Computed values

We ran PBEsol on CdZnS2 [P3m1] and found that its volume is 21.9 Å³ per atom.
When PtNi3Si4 [Pm] (+1.5% biaxial strain in the (001) plane) is calculated with GFN1-xTB (tight binding) (remark: doubtful: it relaxed to a cell whose proportions differ from the given one's by over 8%), the energy relative to the unstrained cell is 1.677 meV/atom and the mean in-plane stress, positive in tension is 1.260 GPa.